Task: estimate the TASK result for iodine (No. 13) ((001) in-plane biaxial strain of +2%, no out-of-plane cell relaxation).
Answer: calculated smallest direct gap 1.360 eV
When unstrained I (Cmce) is measured, the band gap is 1.3 eV.